Computed values

## Hf2O8TaY [I-4m2]
r²SCAN results
cell volume per atom: 14 Å^3/atom